| compound | symmetry | functional | intensity reflection coefficient at 450 nm [%] | intensity reflection coefficient at 550 nm [%] | intensity reflection coefficient at 633 nm [%] | intensity reflection coefficient at 650 nm [%] |
|---|---|---|---|---|---|---|
| Au2In5La4 | P2/m | r²SCAN | 47 | 57 | 61 | 61 |
| Ge4InLa4Ni2 | C2/m | r²SCAN | 49 | 50 | 53 | 53 |
| AsNSc3 | Cmcm | r²SCAN | 32 | 29 | 37 | 38 |